We ran r²SCAN+rVV10 on the reaction [C5H9O2]* + Mo(CO)6 → [C5H9O2]Mo(CO)5* + CO at a full inhibitor layer of pivalic acid (bound by tBuCOOH + OH* → C5H9O2* + H2O; 3.6 per nm²), less one molecule per cell, on amorphous Al2O3 with 7.2 OH per nm² (1.11 nm² cell) (remark: one patch of a glass that a learned potential made; the slab has a lower form) and found that its Bader net atomic charge of the reacting O at the saddle point is -1.25 e, its Bader net atomic charge of the reacting Mo at the saddle point is 1.47 e and its Bader net atomic charge of the reacting C at the saddle point is 1.17 e.
We ran r²SCAN+rVV10 on the reaction [C2H3O2]* + Hf(MeCp)2Me(OMe) → Me* + [C2H3O2]Hf(MeCp)2(OMe)* (Hf(MeCp)2Me(OMe) = methoxo(methyl)bis(methylcyclopentadienyl)hafnium) at a full inhibitor layer of acetic acid (bound by AcOH + OH* → C2H3O2* + H2O; 6.7 per nm²) on amorphous HfO2 with 6.7 OH per nm² (1.19 nm² cell) (remark: one patch of a glass that a learned potential made; other bonds change too) and found that its Bader net atomic charge of the reacting O at the saddle point is -1.30 e and its Bader net atomic charge of the reacting C at the saddle point is -0.53 e.
When the reaction O-H* + MoO2Cl2 → O-MoO2Cl* + HCl at a full inhibitor layer of butyl(dimethylamino)dimethylsilane (bound by SiMe2(nBu)(NMe2) + H* → SiC6H15* + C2H7N; 2.1 per nm²) on a-SiO2 (4.1 OH/nm²) (lateral cell area: 1.45 nm²) is calculated with r²SCAN+rVV10 (remark: one patch of a glass that a learned potential made; the slab has a lower form), the Bader net atomic charge of the reacting O at the saddle point is -1.41 e, the Bader net atomic charge of the reacting H at the saddle point is 0.49 e, the Bader net atomic charge of the reacting Mo at the saddle point is 2.55 e and the Bader net atomic charge of the reacting Cl at the saddle point is -0.49 e.
When the reaction O-H* + Ru(tmm)(CO)3 → O-Ru(CO)3(tmm·H)* (Ru(tmm)(CO)3 = tricarbonyl(trimethylenemethane)ruthenium) at a full inhibitor layer of trimethoxy(propyl)silane (bound by Si(nPr)(OMe)3 + H* → SiC5H13O2* + CH4O; 2.0 per nm²) on a-TiO2 (4.1 OH/nm²) (lateral cell area: 1.46 nm²) is calculated with r²SCAN+rVV10 (remark: one patch of a glass that a learned potential made), the Bader net atomic charge of the reacting O at the saddle point is -1.05 e, the Bader net atomic charge of the reacting H at the saddle point is 0.31 e, the Bader net atomic charge of the reacting Ru at the saddle point is 0.97 e and the Bader net atomic charge of the reacting C at the saddle point is -0.21 e.